DFT results

Calculations on zirconium chloride (ZrCl<sub>4</sub>) (Pca2<sub>1</sub>) with HSE yield a theoretical band gap of 4.85 eV.
With DD-RSH-CAM with spin-orbit coupling, we obtain for Lu4Hf3O12 (P-1) a theoretical band gap of 7.40 eV.
Calculations on manganese fluoride (MnF<sub>3</sub>) (C2/c) with HSE yield a theoretical band gap of 2.31 eV.
Calculations on CrTiOCl<sub>7</sub> (Fmm2) with GGA-PBE yield a theoretical band gap of 0.88 eV.
With r²SCAN, we obtain for intermetallic Ba<sub>2</sub>Hg<sub>4</sub>CdIn (R-3m) a theoretical band gap of 0.00 eV.
Calculations on intermetallic MnOsAl (P3m1) with r²SCAN yield a theoretical band gap of 0.00 eV.
Calculations on indium bromide (InBr<sub>2</sub>) (I4<sub>1</sub>/a) with HSE yield a theoretical band gap of 2.79 eV.
Calculations on ordered Rb<sub>0.75</sub>Li<sub>0.25</sub>BeAs (P2<sub>1</sub>/m) with r2SCAN+rVV10 yield a theoretical band gap of 0.82 eV.